Computed values

[HSE06] wurtzite aluminium nitride, (H_i + C_N) complex, charge +1, spin 1/2, about Cs symmetry, nucleus: Al with 3 N at 1.87 to 1.88 Å and 1 C at 2.00 Å, 2.0 Å from the atom with the most spin: ²⁷Al quadrupolar coupling constant = 7.58 MHz, asymmetry parameter η = 0.30, spin density integrated over the atom's Voronoi cell = -0.003 electrons, PAW-sphere s spin population of the atom = -0.002 electrons, net p-electron spin within the atom's projector augmented-wave sphere = -0.005 electrons, integrated d spin density inside the atomic PAW sphere = 0.002 electrons
[HSE06] alpha-aluminium oxide in R-3c, (V_Al + Si_Al) complex, charge -1, spin 1/2, about C1 symmetry, nucleus: Al with 6 O at 1.83 to 1.97 Å, 1.87 Å from the atom with the most spin: ²⁷Al quadrupolar coupling constant = -1.68 MHz, asymmetry parameter η = 0.28, spin density integrated over the atom's Voronoi cell = -0.007 electrons, PAW-sphere s spin population of the atom = -0.003 electrons, net p-electron spin within the atom's projector augmented-wave sphere = -0.005 electrons, integrated d spin density inside the atomic PAW sphere = -0.001 electrons
[r²SCAN on HSE06 geometries] indium gallium zinc oxide in P2/m, (V_In + Al_Zn) complex, Ga and Zn ordered in rows, charge -1, spin 1/2, on the In site with 6 O at a mean 2.19 Å, about Cs symmetry, nucleus: Al with 4 O at 1.75 to 1.84 Å, part of the defect, 5.74 Å from the atom with the most spin: ²⁷Al quadrupolar coupling constant = -2.13 MHz, spin density integrated over the atom's Voronoi cell = 0.000 electrons
[PBEsol on HSE06 geometries] rutile stannic oxide in P4_2/mnm, point defect Al_Sn, charge +1, spin 1, about C1 symmetry, nucleus: Al with 6 O at 1.84 to 2.10 Å, part of the defect, 2.09 Å from the atom with the most spin (remark: not a gapped ground state in this method): ²⁷Al quadrupolar coupling constant = 3.17 MHz, spin density integrated over the atom's Voronoi cell = -0.010 electrons